Simulation summary

formula; case; method; remark; theoretical gap of the thin slab with its surface states (before the step) [eV]; highest occupied level of the slab (before the step, relative to vacuum) [eV]; lowest unoccupied level of the slab (before the step, relative to vacuum) [eV]; theoretical gap of the thin slab with its surface states (at the transition state) [eV]; theoretical gap of the thin slab with its surface states (after the step, with any gaseous product gone) [eV]; highest occupied level of the slab (after the step, with any gaseous product gone, relative to vacuum) [eV]
Si(111), with one H on each top Si atom; etch step (*Si)3Si• + C2F6(g) → (*Si)3SiF + CF3(CF2)(g) (the dangling bond taking F from C2F6), 1.15 nm² cell; HSE06-D3(BJ)//r2SCAN+rVV10; its k-points omit Γ, so the gap may be too wide; 1.49; -5.30; -3.80; 1.08; 1.84; -5.50